Calculated properties

r2SCAN+D3(BJ)-ATM gives CaMg2CdO4 (Cmmm) (-1.5% biaxial strain in the (001) plane) a min. optical phonon freq. at Γ (imag. as negative) of 133.0 cm^-1, an average high-frequency dielectric constant of 3.679 and a directionally averaged long-wavelength refractive index of 1.918. DFT-PBEsol predicts that RbAcS2 (P63/mmc) has an effective mass of electrons of 0.63 m₀. DFT-PBEsol predicts that A15 Ta₃Au (#223) (remark: without LO-TO splitting) has a highest phonon wavenumber at q = 0 (without LO–TO splitting) of 203 cm^-1. MACE-MPA-0 (machine-learned potential) gives Ba1 Ca1 Ge2 O6 (#225) (fixed BaSrGe₂O₆ cell) a min. optical phonon freq. at Γ (imag. as negative) of -140.4 cm^-1. DFT (LDA) gives InGa3Al2P2As4 (P1) a formation energy of -0.4 eV atom⁻¹. r2SCAN+D3(BJ) predicts that I4 Mg1 V1 (#166) (remark: doubtful) has an effective mass of electrons of 1.56 m₀. DFT-HSE06 gives Br3 Cl1 Fr6 H2 (#8) a cell volume per atom of 46 Å³/atom. mBJ gives Be1 S1 (#136) a computed minimum direct energy gap of 5.092 eV.